First-principles data

formula	space group	functional	formation energy per atom [eV atom⁻¹]
Ni3Pd	I4/mmm	r2SCAN	0.0
Nb$_{6}$PbTe (niobium lead telluride)	Cmcm	r2SCAN	-0.1